Q: What does PBEsol give for tetragonal SmCo2Ge2 in I4/mmm, #139?
A: The ρph(300 K) along the most conductive axis is 11.22 μΩ cm, the electrical resistivity anisotropy ratio (max/min) is 2.20, the phonon contribution to the electrical resistivity at 77 K (Ziman formula) is 2.75 μΩ cm, the temperature coefficient of the phonon-limited resistivity at 300 K is 0.364 % per K, the Drude transport lifetime τtr at T = 300 K is 18.6 fs and the Drude plasma frequency ωp from PBEsol is 3.87 eV.

Q: What does r2SCAN give for monoclinic Ti4N5 in C2/m, #12 (spin-orbit: if heavy)?
A: The ρph(300 K) along the most conductive axis is 42.72 μΩ cm, the electrical resistivity anisotropy ratio (max/min) is 1.76, the phonon-limited resistivity at 77 K from the Ziman formula (r2SCAN, including any spin-orbit correction) is 3.46 μΩ cm, the phonon-limited TCR at 300 K (r2SCAN, including any SOC correction) is 0.476 % per K, the Drude momentum relaxation time of electrons at 300 K in r2SCAN, with any spin-orbit coupling correction included is 9.7 fs and the Drude plasma energy at the r2SCAN level, with any correction for the spin-orbit interaction is 3.00 eV.

Q: What does r2SCAN give for rhombohedral Zr2CN in R-3m, #166?
A: The ρph(300 K) along the most conductive axis is 12.59 μΩ cm.

Q: What does PBEsol give for tetragonal Sc4GeS2 in I4/mmm, #139?
A: The ρph(300 K) along the most conductive axis is 33.77 μΩ cm, the electrical resistivity anisotropy ratio (max/min) is 1.04, the phonon contribution to the electrical resistivity at 77 K (Ziman formula) is 4.52 μΩ cm, the temperature coefficient of the phonon-limited resistivity at 300 K is 0.378 % per K, the Drude transport lifetime τtr at T = 300 K is 13.1 fs and the Drude plasma frequency ωp from PBEsol is 3.28 eV.